We ran r2SCAN on NiZrAs in P6_3/mmc and found that its plasma energy ħω_p is 0.83 eV, its square root of the mean-square Fermi velocity is 2.10 ×10⁵ m/s, its ρλ is 176 ×10⁻¹⁶ Ω m², its plasma frequency along the direction where it is lowest is 0.77 eV, its max. plasma freq. is 0.93 eV and its product of resistivity and electron mean free path along the most favourable axis is 164 ×10⁻¹⁶ Ω m².
When IrZrSc in Pnma is calculated with r2SCAN, the plasma energy ħω_p is 2.83 eV, the square root of the mean-square Fermi velocity is 2.64 ×10⁵ m/s, the ρλ is 17.4 ×10⁻¹⁶ Ω m², the plasma frequency along the direction where it is lowest is 2.28 eV, the max. plasma freq. is 3.57 eV and the product of resistivity and electron mean free path along the most favourable axis is 11.4 ×10⁻¹⁶ Ω m².